First-principles data

Compound, Symmetry, Case, Functional, Remark, Result, experiment
MnFePtNi, P4mm, "(110) surface, 11.4 Å film", rev-vdW-DF2, -, net magnetization 1.9 Bohr magnetons per atom, -
GaIn2P2As, P3m1, -, DFT (PBEsol), -, calculated E_LUMO − E_HOMO 0.042 eV, -
GaTlTeS, R3m, "two-dimensional (2D) nanosheet, 1 layer", DFT-LDA, doubtful: it includes the strain energy of another functional's geometry, cleavage energy E_cl 0.2 J/m², -
alpha-Zr, -, "(10-10) surface, 5.5 Å film", DFT (PBE), -, work function Φ 4.5 eV, Zr (P63/mmc): work function = 4 eV
fluorite CaF2, -, "(1 1 1) surface, 6.3 Å film", DFT (PBEsol), -, ionisation energy 8.1 eV, "CaF2 (Fm-3m): ionisation energy = 11.96 eV (printed as work function, Fermi energy plus half the gap)"
ordered Hf0.5Zr0.5WSi2, Pm, -, DFT-LDA, -, DOS within ~0.4 eV of E_F 0.509 states/eV per atom, -
wurtzite CdSe, -, -, DFT (PBEsol), -, calculated energy gap 0.5 eV, band gap = 1.7 eV (bulk)
TiHf2S6, C2/m, "two-dimensional (2D) nanosheet, 2 layers", rev-vdW-DF2, -, ionisation energy 6.3 eV, -
In4CuAg, -, "(100) surface slab, about 10 Å thick", DFT (PBEsol), doubtful, DOS within ~0.2 eV of E_F 0.492 states/eV per atom, -
ordered PdGe0.5Si0.5, P21, "(0 0 1) surface, 16.1 Å film", DFT (PBE), "doubtful: the cells may differ in a second way, such as a distortion that only some of them made, so their differences needn't come from the stated change", mean NN distance 2.455 Å; film thickness (nucleus to nucleus) 15.49 Å; minimum atomic pair distance r_min 2.355 Å, -
ordered AsSbSe1.5Te1.5, Cm, "two-dimensional (2D) nanosheet, 1 layer", PBE+D3(BJ), doubtful, conduction band minimum below the vacuum level 4.1 eV, -
Ni2TaCo6Al3, Pmm2, -, DFT (PBEsol), -, net magnetization 0.4 Bohr magnetons per atom, -
Al2Co, P2/m, "(0 0 1) surface, 6.3 Å film", DFT (PBE), -, calculated energy gap 0.0 eV, -
ordered Mg0.75Zn0.25O, Pmmm, "indium replacing magnesium (site 1 of 2), 8.33% In", DFT (PBEsol), -, length of lattice vector a 3.040 Å; cell length b 4.284 Å; length of lattice vector c 6.062 Å; mean dopant–neighbour distance over the 6 closest atoms 2.207 Å; change in average atomic volume 4.487 %, -
NiPd2Co, Pmm2, "(1 1 0) surface, 6.4 Å film", MACE-MPA-0 (machine-learned potential), -, γ_surf 1.5 J/m², -
In2SeS, -, "neutral S vacancy in a sheet, 36-atom cell", DFT (PBEsol), doubtful, ionisation energy 5.7 eV, -